compound & space group & case & functional & result \\
\hline
CaNb$_{2}$O$_{21}$P$_{6}$ & C2/m & (110) facet, top layer 2 O (out of 3 O), then O (out of 3 O) and 2 P & DFT-r2SCAN & energy of occupied surface states above the valence band maximum 1.32 eV; mean in-plane tensile surface stress 1.2 N/m \\
Mn$_{2}$Rb$_{3}$Cl$_{7}$ & I4/mmm & (112) facet, top layer Rb, then Cl and 2 Cl & r2SCAN+U+rVV10 & energy of occupied surface states above the valence band maximum 0.58 eV; unoccupied surface-state depth (E$_{c}$ − E$_{ss}$) 0.13 eV; mean in-plane tensile surface stress 0.1 N/m \\